Simulation summary

Q: What does r2SCAN+rVV10 give for C10H20O2Si (P-1)?
A: The C44 is 12.0 GPa, the C55 is 4.4 GPa, the C66 is 5.1 GPa, the C14 is -0.2 GPa, the C15 is 2.0 GPa and the C16 is 2.5 GPa.